DFT results

## ZnPtRhSc [#216]
r2SCAN results
a-axis length: 6.250 angstrom
theoretical density: 11.11 g/cm3
average nearest-neighbor distance ⟨d_NN⟩: 2.706 angstrom
mean Rh–neighbor distance (8 nearest neighbors): 2.706 angstrom

## Ga₃NiCa₃ [#2]
r2SCAN results
a-axis length: 4.184 angstrom
b lattice parameter: 5.930 angstrom
lattice parameter c: 13.99 angstrom

## Zn₂PtBa₂ [#12], Pd incorporated on the Pt sublattice, 1 in 6
r2SCAN results
a-axis length: 12.13 angstrom
b lattice parameter: 4.378 angstrom
lattice parameter c: 12.29 angstrom
average of the 3 shortest interatomic distances from the doping site: 2.592 angstrom
volume change per atom: 0.203 %

## Hf₂GeN [#194]
r2SCAN results
a-axis length: 3.244 angstrom
lattice parameter c: 13.32 angstrom
theoretical density: 12.14 g/cm3
average nearest-neighbor distance ⟨d_NN⟩: 2.389 angstrom
minimum interatomic distance: 2.252 angstrom